According to PBEsol ΔSCF on r2SCAN+rVV10 geometries, a surface Ta atom (bonded to 10 Ta, and to 3 C and N of the adsorbate; 0.1 Å above the adsorbate-free surface's top heavy atom) beside intact adsorbed pyridine on adsorbate-free Ta (110) facet (0.81 nm⁻² coverage) (remark: its lab check passed, but had no case like this) has an EB(Ta 4f7/2) (EF = 0, calibrated to one experimental line) of 22.13 eV and a Ta 4f7/2 binding energy shift relative to the substrate peak of 0.57 eV. According to r2SCAN ΔSCF on r2SCAN+rVV10 geometries, a surface Ta atom (bonded to 5 N, and to O of the adsorbate; 0.6 Å below the adsorbate-free surface's top heavy atom; one of 2 alike) beside intact adsorbed CF3COOH on bare, distorted (100) surface of cubic TaN (0.65 nm⁻² coverage) (remark: its lab check passed, but had no case like this; the thin slab distorts; the surface is metastable, as it has a lower form; the slab is probably too thin, so it may be 0.4 eV off; its calibration, in a metal, may not carry over) has an EB(Ta 4f7/2) (EF = 0, calibrated to one experimental line) of 24.13 eV. According to PBEsol ΔSCF on r2SCAN+rVV10 geometries, a Ta atom (bonded to 5 N, and to O of the surface) of intact adsorbed Ta(NMe2)5 on clean m-HfO2(-111) (0.76 nm⁻² coverage) (remark: its lab check passed, but had no case like this; partly dissociated, with a bond stretched by over 18%; its calibration, in a metal, may not carry over; less sure for a transition metal in a compound) has a Ta 4f7/2 BE (vs. E_vac of the adsorbate-free surface, one-point calibration to experiment) of 29.86 eV.